VASP (PBEsol with hybrid band edges) predicts that a crystal of GaP with beryllium doping of 10^17.7 per cm³, thermally annealed at 500 °C following 700 °C growth at anion share 0.2 under hydrogen at 10^−2 bar (remark: in holes, at the solubility limit) has a log10 of the doping limit per cm³ of 18.37.
r²SCAN predicts that BaPb3ZnF10 (space group Cm) has a magnetic moment of 0.0 μB per atom.